DFT results

Compound, System, Functional, Remark, Result
Pca2_1 HfO2 (100) slab in vacuum (6 cation layers), "polar axis c, in-plane lattice relaxed, with areas as cut, bare", r²SCAN+rVV10, "this method missed its lab check; the film left that phase as it relaxed, and what it became depends on the search", "percentage change from bulk in the separation of cation layers 1 and 2 (labelled from the surface inwards, mean of upper and lower faces) -6.7 %; percentage change from bulk in the separation of cation layers 2 and 3 (labelled from the surface inwards, mean of upper and lower faces) 4.4 %; percentage change from bulk in the separation of cation layers 3 and 4 (labelled from the surface inwards, mean of upper and lower faces) -7.1 %"
free-standing (110) slab of monoclinic (P21/c) ZrO2 with 3 cation layers, bare, r²SCAN+rVV10, this method missed its lab check, "Δd_1,2/d_bulk (cation layers counted from the higher-vacuum-level face) -4.0 %; Δd_2,3/d_bulk (cation layers counted from the higher-vacuum-level face) -5.6 %"
free-standing (001) slab of monoclinic (P21/c) Hf0.5Zr0.5O2 with 6 cation layers, "Hf and Zr in alternate planes, 1×2 cell, bare", r²SCAN+rVV10, this method missed its lab check, "percentage change from bulk in the separation of cation layers 1 and 2 (labelled from the surface inwards, mean of upper and lower faces) 0.8 %; percentage change from bulk in the separation of cation layers 2 and 3 (labelled from the surface inwards, mean of upper and lower faces) 1.0 %; percentage change from bulk in the separation of cation layers 3 and 4 (labelled from the surface inwards, mean of upper and lower faces) 1.0 %"